crystal  space group  case  method  result  lab value
NaMgAs  No. 129  -  a calculation of effective masses (r²SCAN on HSE06's structure, without spin-orbit coupling)  average hole effective mass 0.67 m_e; electron effective mass for density of states calculations 0.17 m_e; smallest principal value of the conduction-band effective mass tensor 0.14 m_e; m*e along the heaviest axis 0.26 m_e; energy separation to the next conduction band at the CBM 0.51 eV; hole DOS mass 3.28 m_e  -
RbPbSnH  No. 156  -  r²SCAN+rVV10  formation energy per atom -0.2 eV atom⁻¹  -
nisbite (NiSb₂)  -  -  DFT (r2SCAN)  formation energy per atom -0.2 eV atom⁻¹  formation enthalpy = -74.1 kJ/mol, or -0.256 eV/atom (ε)
rock-salt HgO  Fm-3m  -  optB86b-vdW  density 12.41 g/cm3; formation energy with respect to competing phases 138 meV/atom; DOS at EF 0.35 per eV per atom  HgO (montroydite, orthorhombic, Pnma): density = 11.14 g/cm³
Na₂MgZnP₂  No. 72  -  r²SCAN+rVV10  theoretical EP at the smallest direct gap 6.52 eV; theoretical energy of the absorption threshold above the fundamental gap 0.20 eV  -
InTiTaO₆  No. 102  temperature: 300, doping: 19  a constant relaxation time in r²SCAN with spin-orbit coupling  CRTA Seebeck coefficient α at 300 K for 10¹⁹ cm⁻³ electron doping -360 uV/K; thermoelectric power from the band structure alone for 10¹⁹ holes/cm³ at 300 K 374 uV/K  -
Zn₂AlSbSe₂  No. 31  -  r²SCAN+rVV10  average volume per atom 25 Å³/atom  -
LiSrGaH₆  No. 216  -  r²SCAN+rVV10  magnetic moment 0.0 Bohr magnetons per atom  -
PaPtIn  No. 216  -  DFT (r2SCAN)  magnetic moment 0.0 Bohr magnetons per atom  -
YHO  No. 131  -  DFT (r2SCAN)  density 4.76 g/cm3; formation energy with respect to competing phases 16 meV/atom; E_coh per atom 5.58 eV atom⁻¹  -
Cs2Ba2SnSe  R-3m  -  DFT (r2SCAN)  formation energy per atom -1.0 eV atom⁻¹  -
TaWTe₂  No. 174  -  r²SCAN, from the optical spectrum  free-carrier plasma energy 2.05 eV  -